Computed values

r2SCAN+rVV10 predicts that hexagonal MoS₂ (P6₃/mmc) has an exfoliation energy (E_exf) of 22.5 meV Å⁻², an E_exfoliation of 66 meV/atom, a single-layer ionisation potential of 6.16 eV and a single-layer electron affinity of 4.40 eV.
r2SCAN+rVV10 gives trigonal Pr₂GeBrCl (P3m1) (remark: 4f levels left out) an exfoliation energy (E_exf) of 13.6 meV Å⁻², an E_exfoliation of 44 meV/atom, an electrostatic potential step across the monolayer of 0.24 eV and a monolayer thickness between outermost atomic centers of 6.77 Å.
r2SCAN+rVV10 gives monoclinic As₂O₃ (P2₁) (layer: kind 1 of 2) an exfoliation energy (E_exf) of 16.5 meV Å⁻², an E_exfoliation of 61 meV/atom, a single-layer ionisation potential of 6.31 eV and a single-layer electron affinity of 2.09 eV.
r2SCAN+rVV10 gives monoclinic Au₂P₂Se₆ (C2/m) an exfoliation energy (E_exf) of 16.6 meV Å⁻², an E_exfoliation of 60 meV/atom, a Φ_monolayer of 5.14 eV, a monolayer thickness between outermost atomic centers of 3.78 Å and a bulk interlayer spacing of 6.80 Å.
r2SCAN+rVV10 gives C8H18Cd2Cl4N2O6 (P21/c) an exfoliation energy (E_exf) of 31.8 meV Å⁻², an E_exfoliation of 41 meV/atom, a single-layer ionisation potential of 6.86 eV, a single-layer electron affinity of 2.16 eV and a monolayer thickness between outermost atomic centers of 9.60 Å.
r2SCAN+rVV10 predicts that Ho2Te5 (Cmcm) (remark: 4f levels left out) has an exfoliation energy (E_exf) of 23.5 meV Å⁻², an E_exfoliation of 32 meV/atom, a monolayer density of states at the Fermi level of 0.15 per eV per atom, a Φ_monolayer of 4.88 eV and a monolayer thickness between outermost atomic centers of 17.89 Å.
r2SCAN+U+rVV10 predicts that rhombohedral FeBr₃ (R3̄) has an exfoliation energy (E_exf) of 13.4 meV Å⁻², an E_exfoliation of 60 meV/atom, a single-layer ionisation potential of 7.21 eV and a single-layer electron affinity of 5.50 eV.
r2SCAN+U+rVV10 predicts that CoAu2F8 (C2/m) has an exfoliation energy (E_exf) of 37.8 meV Å⁻², an E_exfoliation of 98 meV/atom, a monolayer density of states at the Fermi level of 0.14 per eV per atom, a Φ_monolayer of 7.51 eV and a net moment μ_net of the free-standing layer of 3.77 μB per formula unit.
r2SCAN+rVV10 predicts that Ta2NbTe6 (C2/m) has an exfoliation energy (E_exf) of 27.1 meV Å⁻², an E_exfoliation of 107 meV/atom, a monolayer density of states at the Fermi level of 0.52 per eV per atom, a Φ_monolayer of 4.97 eV and a monolayer thickness between outermost atomic centers of 3.95 Å.
r2SCAN+U+rVV10 predicts that triclinic MnTlBr₄ (P1̄) has an exfoliation energy (E_exf) of 14.3 meV Å⁻², an E_exfoliation of 77 meV/atom, a single-layer ionisation potential of 6.57 eV and a single-layer electron affinity of 6.20 eV.
r2SCAN+rVV10 predicts that tetragonal YOI (P4/nmm) has an exfoliation energy (E_exf) of 16.2 meV Å⁻², an E_exfoliation of 42 meV/atom and a single-layer ionisation potential of 6.60 eV.
r2SCAN+rVV10 predicts that trigonal NbTe₂ (P3̄m1) has an exfoliation energy (E_exf) of 24.0 meV Å⁻², an E_exfoliation of 94 meV/atom, a monolayer density of states at the Fermi level of 0.48 per eV per atom, a Φ_monolayer of 4.69 eV and a net moment μ_net of the free-standing layer of 0.47 μB per formula unit.
r2SCAN+rVV10 predicts that rhombohedral ZrBr (R3̄m) has an exfoliation energy (E_exf) of 17.7 meV Å⁻², an E_exfoliation of 47 meV/atom, a Φ_monolayer of 3.51 eV, a monolayer thickness between outermost atomic centers of 6.10 Å and a monolayer strain on release from the crystal of 0.0 %.
r2SCAN+rVV10 gives trigonal HfAg₂Cl₆ (P3̄1m) an exfoliation energy (E_exf) of 11.5 meV Å⁻², an E_exfoliation of 49 meV/atom and an exfoliation energy from a more stable stacking of 12.3 meV Å⁻².
r2SCAN+rVV10 predicts that SrHI (P4/nmm) has an exfoliation energy (E_exf) of 15.8 meV Å⁻², an E_exfoliation of 49 meV/atom and a single-layer ionisation potential of 6.80 eV.
r2SCAN+rVV10 predicts that orthorhombic PbS (Cmcm) has an exfoliation energy (E_exf) of 28.9 meV Å⁻², an E_exfoliation of 127 meV/atom, a single-layer ionisation potential of 4.61 eV and a single-layer electron affinity of 2.53 eV.